DFT results

As<sub>5</sub>Ga<sub>6</sub>P (#8) (-2% biaxial strain parallel to (010)) was studied in PBEsol, where its energy difference ΔE with respect to the unstrained lattice equals 9.239 meV atom⁻¹ and its mean in-plane normal stress in the tension-positive convention equals -3.267 GPa. Within PBEsol, body-centered cubic molybdenum (ε = +2.4% along [001], all other strain components zero) (remark: doubtful) is found to have an energy difference ΔE with respect to the unstrained lattice of 13.02 meV atom⁻¹. Within PBEsol, the silver mercury gallium telluride AgHg<sub>2</sub>GaTe<sub>4</sub> (#121) (under biaxial strain of -2.25% in the (001) plane, other dimensions fixed) is found to have an energy difference ΔE with respect to the unstrained lattice of 10.66 meV atom⁻¹ and a mean in-plane normal stress in the tension-positive convention of -2.453 GPa. Within HISS, CuInSe<sub>2</sub> (copper indium diselenide) (#166) (-1.5% biaxial strain parallel to (0001)) is found to have an energy difference ΔE with respect to the unstrained lattice of 4.271 meV atom⁻¹ and a mean in-plane normal stress in the tension-positive convention of -2.259 GPa. Within r2SCAN, the magnesium zinc oxide MgZn<sub>2</sub>O<sub>3</sub> (#156) (-1.2% [11-20] uniaxial strain) is found to have an energy difference ΔE with respect to the unstrained lattice of 0.680 meV atom⁻¹ and a uniaxial stress (tension positive) of -1.538 GPa. the magnesium lead sulfide MgPb<sub>3</sub>S<sub>4</sub> (#12) (-1% biaxial strain parallel to (001)) was studied in PET-OMat-S (machine-learned potential), where its energy difference ΔE with respect to the unstrained lattice equals 1.491 meV atom⁻¹ and its mean in-plane normal stress in the tension-positive convention equals -0.969 GPa. Within SCAN+rVV10, Al<sub>6</sub>AsN<sub>2</sub>P<sub>3</sub> (#156) (+1% biaxial strain parallel to (0001)) is found to have an energy difference ΔE with respect to the unstrained lattice of 2.096 meV atom⁻¹ and a mean in-plane normal stress in the tension-positive convention of 1.996 GPa. Within EAM (force field), the Mo-Au compound MoAu<sub>5</sub> (#10) (+0.8% biaxial strain parallel to (001)) is found to have an energy difference ΔE with respect to the unstrained lattice of 0.398 meV atom⁻¹ and a mean in-plane normal stress in the tension-positive convention of 0.450 GPa. Within MACE-MPA-0 (machine-learned potential), In2Ga3As5 (Imm2) (+3% biaxial strain in the (001) plane, other dimensions held) is found to have an energy difference ΔE with respect to the unstrained lattice of 16.19 meV atom⁻¹ and a mean in-plane normal stress in the tension-positive convention of 3.114 GPa. Ta3Nb (Cmcm) (+2.25% shear strain between [001] and [100]) was studied in PET-MAD-S 1.6 (machine-learned potential), where its energy difference ΔE with respect to the unstrained lattice equals 1.026 meV atom⁻¹ and its τ<sub>shear</sub> equals 0.829 GPa. Within PET-OMAD-S (machine-learned potential), the Hf-Ta-W compound HfTa<sub>4</sub>W<sub>5</sub> (#123) (strained +1.2% in shear between [100] and [001]) is found to have an energy difference ΔE with respect to the unstrained lattice of 0.409 meV atom⁻¹ and a τ<sub>shear</sub> of 0.653 GPa. chalcopyrite CuGaSe2 (I-42d) (-0.8% biaxial strain in the (110) plane) was studied in SevenNet-0 (machine-learned potential), where its energy difference ΔE with respect to the unstrained lattice equals 0.806 meV atom⁻¹ and its mean in-plane normal stress in the tension-positive convention equals -0.720 GPa. Hg<sub>3</sub>S<sub>2</sub>Te<sub>2</sub>Zn (#156) (-1.2% biaxial strain parallel to (0001)) was studied in Stillinger-Weber (force field), where its energy difference ΔE with respect to the unstrained lattice equals 2.083 meV atom⁻¹ and its mean in-plane normal stress in the tension-positive convention equals -1.026 GPa. Within SevenNet-l3i5 (machine-learned potential), the rubidium yttrium indium bromide RbYIn<sub>2</sub>Br<sub>6</sub> (#146) (under biaxial strain of +1.6% in the (10-10) plane, other dimensions fixed) is found to have an energy difference ΔE with respect to the unstrained lattice of 0.718 meV atom⁻¹ and a mean in-plane normal stress in the tension-positive convention of 0.133 GPa. the barium molybdenum tungsten oxide Ba<sub>6</sub>MoWO<sub>12</sub> (#148) (+1% biaxial strain parallel to (10-10)) was studied in PET-MAD-S 1.6 (machine-learned potential), where its energy difference ΔE with respect to the unstrained lattice equals 1.437 meV atom⁻¹ and its mean in-plane normal stress in the tension-positive convention equals 1.263 GPa. LN-type zinc metatitanate (+1.2% [0001] uniaxial strain) was studied in rigid-ion Morse (force field), where its energy difference ΔE with respect to the unstrained lattice equals 1.370 meV atom⁻¹ and its uniaxial stress (tension positive) equals 3.606 GPa. Within EAM (force field), the Cu-Ag compound Cu<sub>7</sub>Ag (#187) (-1.5% biaxial strain parallel to (10-10)) is found to have an energy difference ΔE with respect to the unstrained lattice of 3.355 meV atom⁻¹ and a mean in-plane normal stress in the tension-positive convention of -2.890 GPa. Si (silicon) (#206) (-1.5% [110] uniaxial strain) was studied in LC-ωPBE, where its energy difference ΔE with respect to the unstrained lattice equals 2.576 meV atom⁻¹ and its uniaxial stress (tension positive) equals -3.206 GPa. Within SevenNet-l3i5+D3(BJ) (machine-learned potential), CdAs2 (I4122) (+1% biaxial strain in the (110) plane) is found to have an energy difference ΔE with respect to the unstrained lattice of 1.091 meV atom⁻¹ and a mean in-plane normal stress in the tension-positive convention of 0.692 GPa. Within PET-MAD-S 1.6 (machine-learned potential), the Rh-Sn compound RhSn<sub>2</sub> (#64) (+2% [100] uniaxial strain) is found to have an energy difference ΔE with respect to the unstrained lattice of 2.913 meV atom⁻¹ and a uniaxial stress (tension positive) of 2.213 GPa. Within PET-OMat-S (machine-learned potential), the barium strontium bismuth oxide BaSrBi<sub>4</sub>O<sub>12</sub> (#12) (-1.6% biaxial strain parallel to (001)) is found to have an energy difference ΔE with respect to the unstrained lattice of 2.647 meV atom⁻¹ and a mean in-plane normal stress in the tension-positive convention of -1.502 GPa. the indium aluminum nitride In<sub>2</sub>Al<sub>3</sub>N<sub>5</sub> (#12) (+1% biaxial strain parallel to (001)) was studied in PET-MAD-S 1.6+D3(BJ) (machine-learned potential), where its energy difference ΔE with respect to the unstrained lattice equals 2.672 meV atom⁻¹ and its mean in-plane normal stress in the tension-positive convention equals 4.169 GPa. the tin lead silicide SnPb<sub>2</sub>Si<sub>13</sub> (#111) (-1.2% biaxial strain parallel to (001)) was studied in r2SCAN, where its energy difference ΔE with respect to the unstrained lattice equals 3.029 meV atom⁻¹ and its mean in-plane normal stress in the tension-positive convention equals -1.790 GPa. the Sc-Ru-Ga compound Sc<sub>3</sub>Ru<sub>2</sub>Ga (#123) (under biaxial strain of +2% in the (001) plane, other dimensions fixed) was studied in MACE-MPA-0 (machine-learned potential), where its energy difference ΔE with respect to the unstrained lattice equals 11.41 meV atom⁻¹ and its mean in-plane normal stress in the tension-positive convention equals 5.040 GPa.